Computed values

Crystal  Theory  Remark  Result
amorphous Nb71La29 oxide  r²SCAN+rVV10  a learned potential made the glass  average Born dynamical charge of lanthanum 4.57 e; average Born dynamical charge of niobium 5.77 e; average Born dynamical charge of oxygen -2.45 e
amorphous Si₂₉.₅Zr₉.₈O₂₄.₉N₃₅.₈  r²SCAN+rVV10  a learned potential made the glass  average Born dynamical charge of nitrogen -2.52 e; average Born dynamical charge of oxygen -2.16 e; average Born dynamical charge of silicon 3.34 e; average Born dynamical charge of zirconium 4.60 e
amorphous B₀.₆₀₈N₀.₃₉₂:H (26 at.% H, mass density 2.031 g cm⁻³)  r²SCAN+rVV10  a learned potential made the glass  average Born dynamical charge of boron 1.31 e; average Born dynamical charge of hydrogen -0.05 e; average Born dynamical charge of nitrogen -2.01 e
amorphous Hf₂₆.₁Mg₁₂.₉O₅₃.₁N₇.₉  r²SCAN+rVV10  a learned potential made the glass  average Born dynamical charge of hafnium 4.82 e; average Born dynamical charge of magnesium 2.11 e; average Born dynamical charge of nitrogen -2.99 e; average Born dynamical charge of oxygen -2.43 e
amorphous tin indium silicon gallium oxide (Sn₀.₅In₀.₁₈Si₀.₁₈Ga₀.₁₄O₁.₈₄)  r²SCAN+rVV10  a learned potential made the glass  average Born dynamical charge of gallium 3.03 e; average Born dynamical charge of indium 3.42 e; average Born dynamical charge of oxygen -1.99 e; average Born dynamical charge of silicon 3.37 e; average Born dynamical charge of tin 4.01 e
amorphous La54Ti46 oxide  r²SCAN+rVV10  a learned potential made the glass  average Born dynamical charge of lanthanum 4.27 e; average Born dynamical charge of oxygen -2.52 e; average Born dynamical charge of titanium 4.45 e
amorphous Te-Ge-Sb-Se (13 at.% Ge, 9 at.% Sb and 7 at.% Se, balance Te)  r²SCAN+rVV10  a learned potential made the glass  average Born dynamical charge of germanium 2.27 e; average Born dynamical charge of antimony 2.87 e; average Born dynamical charge of selenium -2.10 e; average Born dynamical charge of tellurium -0.55 e
amorphous Hf₂₈.₉Al₁₁.₃O₂₉.₉N₂₉.₉  r²SCAN+rVV10  a learned potential made the glass  average Born dynamical charge of aluminum 2.92 e; average Born dynamical charge of hafnium 4.76 e; average Born dynamical charge of nitrogen -3.13 e; average Born dynamical charge of oxygen -2.56 e
amorphous tantalum zirconium barium oxide (Ta₀.₆Zr₀.₃₂Ba₀.₀₈O₂.₂₂)  r²SCAN+rVV10  a learned potential made the glass  average Born dynamical charge of barium 2.96 e; average Born dynamical charge of oxygen -2.49 e; average Born dynamical charge of tantalum 5.98 e; average Born dynamical charge of zirconium 5.33 e
amorphous Al56Zr39Ti5 oxide  r²SCAN+rVV10  a learned potential made the glass  average Born dynamical charge of aluminum 2.95 e; average Born dynamical charge of oxygen -2.19 e; average Born dynamical charge of titanium 4.50 e; average Born dynamical charge of zirconium 4.83 e
amorphous Te-As-Se (26 at.% As and 24 at.% Se, balance Te)  r²SCAN+rVV10  a learned potential made the glass  average Born dynamical charge of arsenic 1.63 e; average Born dynamical charge of selenium -1.38 e; average Born dynamical charge of tellurium -0.18 e
amorphous hafnium lanthanum aluminum barium oxide (Hf₀.₃₇La₀.₃₁Al₀.₂₅Ba₀.₀₇O₁.₆₅)  r²SCAN+rVV10  a learned potential made the glass  average Born dynamical charge of aluminum 2.79 e; average Born dynamical charge of barium 2.80 e; average Born dynamical charge of hafnium 4.70 e; average Born dynamical charge of lanthanum 4.12 e; average Born dynamical charge of oxygen -2.38 e